Simulation summary

## RbNaTe3 (space group Cmc21)
r2SCAN+rVV10 results
magnetic moment: 0.0 μB per atom

## VBr3 (space group #193)
r2SCAN+U+rVV10 results
magnetic moment: 0.0 μB per atom

## NaTaO3 (space group #161)
r2SCAN results
magnetic moment: 0.0 μB per atom

## HfSn2OF6 (space group P-1)
r2SCAN+rVV10 results
magnetic moment: 0.0 μB per atom

## MgHPO3·H2O (space group #31)
PBE results
magnetic moment: 0.0 μB per atom

## Sc2Ir5SiB2 (space group P4/mbm)
PBE results
magnetic moment: 0.0 μB per atom

## half-Heusler NaMgP
r2SCANh results
magnetic moment: 0.0 μB per atom

## Rb3Sb3As4 (space group #146)
r2SCAN results
magnetic moment: 0.0 μB per atom

## CrO (space group #221)
r2SCAN+U results
remark: the magnetic order is undecided
magnetic moment: 0.0 μB per atom

## HgTe (space group #64)
r2SCAN+rVV10 results
magnetic moment: 0.0 μB per atom

## Ag(OH)F (space group Cc)
r2SCAN results
magnetic moment: 0.0 μB per atom

## UAu2 (space group #191)
r2SCAN results
magnetic moment: 0.0 μB per atom

## Nb2OsIrSn2 (space group R3m)
r2SCAN results
magnetic moment: 0.0 μB per atom

## IrSiSb (space group P213)
PBE results
magnetic moment: 0.0 μB per atom

## Cu5Sn2S7 (space group C2)
PBE results
magnetic moment: 0.0 μB per atom

## La4Pb2Br (space group #122)
PBE results
magnetic moment: 0.0 μB per atom

## ThIr2P2 (space group #129)
PBEsol results
magnetic moment: 0.0 μB per atom

## LiFeS2 (space group #33)
r2SCAN results
magnetic moment: 0.0 μB per atom

## Li5Al3Mo2O10 (space group #12)
r2SCAN+U results
magnetic moment: 0.0 μB per atom

## Sc2Co3Al (space group #155)
r2SCAN results
magnetic moment: 0.6 μB per atom

## KCu3S2 (space group P-3m1)
r2SCAN+rVV10 results
magnetic moment: 0.0 μB per atom

## rhombohedral GeSe (space group #160)
r2SCAN+rVV10 results
magnetic moment: 0.0 μB per atom

## CaU3Sb2Te3 (space group P63/mcm)
r2SCAN+rVV10 results
magnetic moment: 1.0 μB per atom

## ScMgAl4 (space group F-43m)
r2SCAN results
magnetic moment: 0.0 μB per atom

## Cu3MgBr5 (space group #1)
r2SCAN+rVV10 results
magnetic moment: 0.0 μB per atom

## MgB4O7 (space group #31)
r2SCAN results
magnetic moment: 0.0 μB per atom

## TiMnSb (space group P4/nmm)
r2SCAN results
magnetic moment: 0.0 μB per atom

## Cs2AgIrCl6 (space group #225)
PBE results
magnetic moment: 0.0 μB per atom

## Li2MnF6 (space group Im-3)
r2SCAN results
remark: the magnetic order is undecided
magnetic moment: 0.3 μB per atom

## LiMg2ReN4 (space group Pmn21)
PBE results
magnetic moment: 0.0 μB per atom

## IrAsTe (space group #29)
r2SCAN+rVV10 results
magnetic moment: 0.0 μB per atom

## chalcopyrite ZnSiAs2
HSE06 results
magnetic moment: 0.0 μB per atom